DFT results

Ca-La-Ni compound CaLa3Ni8 [No. 160]; r²SCAN; mean atoms-in-molecules (AIM) charge on Ca: 1.23 e; mean atoms-in-molecules (AIM) charge on La: 1.13 e; mean atoms-in-molecules (AIM) charge on Ni: -0.58 e
RbLiGeBr4 [No. 11]; r2SCAN+rVV10; electron effective mass along [100]: 0.20 m0; electron m* (∥ b): 4.7 m0; effective mass of electrons along the ab-plane normal: 37 m0
Ca-Y-Ru compound CaY5Ru4 [No. 123]; r²SCAN; distance between the nearest yttrium and ruthenium atoms: 2.87 Å; smallest calcium–calcium separation d_min: 3.42 Å
La2RhCuAu [P21/m]; r²SCAN; Bader volume averaged over La sites: 23.1 Å^3; Bader volume averaged over Rh sites: 23.9 Å^3; Bader volume averaged over Cu sites: 16.0 Å^3; Bader volume averaged over Au sites: 30.0 Å^3
Ta2Mo13 [P-1]; r²SCAN; number of 5d electrons per tantalum atom in filled states: 3.9; E_F-referenced center of mass of the occupied Ta 5d partial DOS: -2.64 eV; number of 4d electrons per molybdenum atom in filled states: 5.2; E_F-referenced center of mass of the occupied Mo 4d partial DOS: -2.80 eV
Y3GeS2 [No. 164]; r²SCAN; Bader volume averaged over Y sites: 15.7 Å^3; Bader volume averaged over Ge sites: 32.6 Å^3; Bader volume averaged over S sites: 28.7 Å^3
C18H10Cl2 [P-1]; r2SCAN+rVV10; energy separation between the two highest valence bands: 0.00 eV
W-Mo-Mn compound WMoMn4 [No. 216]; r²SCAN; CIELAB lightness L*: 81; a* value: 0.00; CIELAB b*: 1; CIELAB chroma C*: 1
FrMnF3 [R-3m]; r2SCAN+U; net magnetic moment μ: 0.0 μ_B/atom
FrTa(AsO4)2 [No. 12]; r²SCAN; number of 2p electrons per oxygen atom in filled states: 5.0; mean energy of the filled oxygen 2p states measured from the valence band edge: -2.28 eV
Dy3NSe3 [Pnma]; r²SCAN; mean atoms-in-molecules (AIM) charge on Dy: 1.91 e; mean atoms-in-molecules (AIM) charge on N: -1.77 e; mean atoms-in-molecules (AIM) charge on Se: -1.32 e
HoZnAsO [P4/nmm]; r²SCAN; EFG V_zz (Zn): -0.85 ×10²¹ V/m²; electric field gradient asymmetry η at the zinc nucleus: 0.00; unsigned quadrupole coupling constant (QCC) of Zn: 2.52 MHz; position of the highest-frequency peak in the zinc NQR spectrum: 0.756 MHz; EFG V_zz (As): 2.52 ×10²¹ V/m²; electric field gradient asymmetry η at the arsenic nucleus: 0.00
niobium cobalt nickel boride NbCoNiB2 [No. 119]; r²SCAN; elastic shear modulus: 195 GPa; Young's modulus: 480 GPa; Poisson's ratio (μ): 0.23; density: 8.05 g/cm³; bulk modulus: 295 GPa; universal anisotropic index: 0.20
Nb4GeC2P [P-6m2]; r²SCAN; real part of the dielectric function at 633 nm: 2.3; imaginary part of the dielectric constant at a wavelength of 633 nm: 20
Cr4O2SeS [No. 6]; r²SCAN; number of 3d electrons per chromium atom in filled states: 4.6; mean energy of the filled chromium 3d states measured from the valence band edge: -1.92 eV; number of 2p electrons per oxygen atom in filled states: 5.1; mean energy of the filled oxygen 2p states measured from the valence band edge: -5.45 eV; number of 4p electrons per selenium atom in filled states: 4.8; mean energy of the filled selenium 4p states measured from the valence band edge: -4.12 eV
rubidium strontium neptunium oxide Rb2Sr2NpO6 [No. 12]; r²SCAN; distance between the nearest neptunium and oxygen atoms: 2.08 Å; distance between the nearest strontium and oxygen atoms: 2.49 Å; distance between the nearest rubidium and oxygen atoms: 2.88 Å